{"compound": "rhombohedral Mo2S3Se", "space_group": "#160", "system": "-3% biaxial strain in the (0001) plane, other dimensions held", "method": "MACE-MPA-0+D3(BJ) (machine-learned potential)", "total energy per atom referenced to zero strain [meV per atom]": 38.37, "mean biaxial stress (tension positive) [GPa]": -12.23}
{"compound": "thallium indium disulfide-II", "system": "+4.5% shear strain between [0001] and [11-20]", "method": "DFT-PBEsol", "lowest zone-centre optic mode frequency (negative when imaginary) [cm^-1]": 34.35}
{"compound": "Sc2GaAlN4", "space_group": "P4/mmm", "method": "DFT-PBEsol", "remark": "without LO-TO splitting", "maximum zone-center phonon frequency (no LO-TO splitting) [cm^-1]": 723}
{"compound": "rhombohedral Li16Nb2N8O", "space_group": "#148", "system": "-1.6% biaxial strain in the (0001) plane", "method": "DFT-PBE", "CBM effective mass [m_e]": 1.04}
{"compound": "Ti2WGe6", "space_group": "C222", "system": "+3% biaxial strain in the (001) plane", "method": "DFT (r2SCAN)", "D(E) averaged from about 0.2 eV below to about 0.2 eV above EF [states/eV per atom]": 0.297, "total energy per atom referenced to zero strain [meV per atom]": 24.16, "mean biaxial stress (tension positive) [GPa]": 7.918}
{"compound": "tetragonal InNaO", "space_group": "#123", "method": "DFT-PBEsol", "D(E) averaged from about 0.4 eV below to about 0.4 eV above EF [states/eV per atom]": 0.243}
{"compound": "GeSi3", "space_group": "P3m1", "method": "CHGNet 0.3.0 (machine-learned potential)", "lowest zone-centre optic mode frequency (negative when imaginary) [cm^-1]": 94.63}
{"compound": "cubic cesium hexafluoroaluminate (Cs3AlF6)", "space_group": "#225", "method": "hybrid DFT (HSE06)", "calculated direct gap Eg,dir [eV]": 8.289}